Within HSE06+D3(BJ), an O dangling bond (backed by one Hf) with F in place of the O near the interface of amorphous HfO2 on monolayer WS2 (at a depth of 2.0 Å in amorphous HfO₂ from interface 1) (remark: one site in one model; not checked against measurements) is found to have a passivation reaction energy (negative if exothermic) exchanging atoms with F2 molecules and O2 molecules (Fermi level at mid-gap of monolayer WS2) of -3.13 eV.
Within DFT (r2SCAN), an O dangling bond (backed by one Si) with F in place of the O near the interface of SiO2 on the polar faces of 4H-SiC (3.3 Å inside the amorphous SiO₂ layer from interface 1, which it forms with the Si face ((0001)) of 4H-SiC) (remark: one site in one model; not checked against measurements) is found to have a passivation reaction energy (negative if exothermic) exchanging atoms with F2 molecules and O2 molecules (Fermi level at mid-gap of 4H-SiC) of -3.16 eV.
Within r2SCAN+rVV10, an O dangling bond (backed by two Hf) with F in place of the O near the interface of amorphous HfO2 on monolayer WSe2 (at a depth of 1.5 Å in amorphous HfO₂ from interface 1) (remark: one site in one model; not checked against measurements) is found to have a passivation reaction energy (negative if exothermic) exchanging atoms with F2 molecules and O2 molecules (Fermi level at mid-gap of monolayer WSe2) of -1.31 eV.
an O dangling bond (backed by one Si) with F in place of the O near the interface of SiO2 on Si0.75Ge0.25(110) strained to Si (at a depth of 5.8 Å in amorphous SiO₂ from interface 1) was studied in DFT (r2SCAN) (remark: one site in one model; not checked against measurements), where its passivation reaction energy (negative if exothermic) exchanging atoms with F2 molecules and O2 molecules (Fermi level at mid-gap of Si0.75Ge0.25) equals -2.59 eV.